## C16H14CdN4O2Se2 (space group P21/c)
r2SCAN+rVV10 results
electron effective mass m* along a direction tilted 19° from the reciprocal axis a*: 1.5 m_e
electron effective mass along a direction 19° from [001]: 3.6 m_e
electron mass parallel to the b-axis: 7.8 m_e

## rhombohedral MnCsBr3 (space group R-3m)
r2SCAN+U+rVV10 results
effective mass of electrons in the (001) plane: 1.1 m_e
m_e* along c: 5.9 m_e